DFT results

## O vacancy occupied by two H in amorphous In-Ga-Zn oxide with In:Ga:Zn = 10:1:1, mean over sites
HSE06 (relaxed in HSE06) + transition-state theory with r2SCAN prefactors results
remark: a learned potential made the glass; not checked against measurements; a larger cell would probably lower r2SCAN's barrier at most sites
log10(Γ/s⁻¹) of the minimum-barrier 2 H(metal) → H2 transition, q = 0, T = 100 °C: -3.8
log10(Γ/s⁻¹) of the minimum-barrier 2 H(metal) → H2 transition, q = 0, T = 250 °C: 1.1
log10(Γ/s⁻¹) of the minimum-barrier 2 H(metal) → H2 transition, q = 0, T = 400 °C: 3.9

## α-cristobalite SiO2(101) slab with single (Q3) silanols at a coverage of 4.9 nm⁻², C atom (bonded to 3 H and Al) of intact adsorbed AlMe, coverage 0.61 per nm²
HSE06 ΔSCF on r2SCAN+rVV10 geometries results
remark: not checked against measurements
core-level C 1s binding-energy shift (relative to C bonded to 3 H and Al in gaseous AlMe): -1.00 eV

## substitutional In at a top-layer Si site of the Si-terminated IrSi(011) surface, axes b < a < c
rev-vdW-DF2 results
remark: this method missed its lab check on pure metals; reference state: a whole plane shifted sideways, so it may depend on the slab's size
ΔE_seg (this site minus the equivalent site at 4.5 Å depth): -1.40 eV

## amorphous InGaZnO4 (cooled at 270 K/ps), O atom (bonded to 1 In, 1 Ga and 2 Zn; 3.55 Å from the defect) at an O vacancy holding one H (charge +1; as H on metal; the missing O was bonded to 1 In, 1 Ga and 2 Zn; nearest metals Ga at 1.9 Å, Zn at 2.4 Å, Zn at 2.5 Å, In at 2.8 Å and Ga at 3.3 Å)
DFT-r2SCAN results
remark: such values missed their lab check; a learned potential made the glass
NQCC C_Q for ¹⁷O: -1.69 MHz
η (EFG): 0.23

## splitting of SiH2OH* into co-products SiH2* and OH* on the (110) face of molybdenum
rev-vdW-DF2 results
remark: this method missed its lab check
forward activation barrier from the adsorbed reactant: 0.47 eV

## m-HfO2, complex of an oxygen self-interstitial and an interstitial hydrogen atom (O_i–H_i), charge -1, atom: Hf with 8 O at 2.05 to 2.30 Å, 2.2 Å from the defect
HSE06 ΔSCF on r2SCAN geometries results
remark: such values missed their lab check, which had only other elements; the frozen core may make Hf's shifts 10 to 20% too large
ΔBE(Hf 4f) vs. defect-free bulk: -0.34 eV

## wurtzite-structure GaN containing 8.33 at.% zinc and 8.33 at.% titanium relative to total cations, stress-free, one quasi-random Ga40Zn4Ti4N48 cell, lowest unconstrained path found for polarization reversal in 48 formula units
HSE06 on r2SCAN+rVV10 geometries results
calculated band gap (at the transition state): 2.8 eV

## Si3Ge (space group P-4m2) in which Ga replaces 2.08% of the Ge atoms (2.5×10²⁰ cm⁻³), ordered alloy, periodic array of neutral dopants, at the undoped r2SCAN lattice, no spin-orbit coupling
TASK on r2SCAN geometries results
remark: not checked against measurements
hole–dopant coupling strength (RMS matrix element × cell volume, Δk = 0.40 Å⁻¹, 0.08 eV from the VBM): 220 eV Å³

## bare AlN(10-10), band of the antisymmetric C-H stretch of CH3 bonded to Si (the higher in wavenumber of 2 such; 2 modes per cell) at the reacting site after the step SiMe3(NMe2) → SiMe3* + NMe2*, 0.9 nm² cell
rev-vdW-DF2 results
remark: the product may have lower forms
intensity-weighted band center in the harmonic approximation: 3060 cm-1

## amorphous In-Ga oxide (In:Ga = 1:2), In atom (with a share of the trapped electrons; neighbours O at 2.13, 2.23, 2.32 and 2.64 Å; nearest metal In at 2.88 Å; 2.04 Å from the defect) at an O vacancy holding one H (charge -1; as H on metal; the missing O was bonded to 4 In; nearest metals In at 2.0 Å, In at 2.1 Å, In at 2.2 Å, In at 2.8 Å and Ga at 3.3 Å)
HSE06 on r2SCAN geometries results
remark: such values missed their lab check, which had only other elements; a learned potential made the glass; metals trap two of the electrons, and in HSE06 such forms are almost never as stable as charge +1; the sign means little, as η is near 1
C_Q(¹¹⁵In): 280 MHz
η (EFG): 0.91

## tetragonal (P42/nmc) HfO2 with Be on 9.38% of the cation sites and compensating vacancies on 4.69% of the O sites, stress-free, one quasi-random Hf29Be3O61 cell
DFT-HSE06 results
remark: not checked against measurements; the tetragonal cell is distorted, and is tetragonal only on average
mean optical dielectric constant: 4.18

## ZrSi2 in Cmcm, (110) slab, outer planes as cut: Si/Zr/Zr/Si at depths of 0.0/0.5/1.3/1.8 Å, axes: 3.7 × 14.8 × 3.7 Å
r2SCAN+rVV10//rev-vdW-DF2 results
remark: not checked against measurements
surface energy per unit area (at mid-range chemical potentials): 2.4 J m⁻²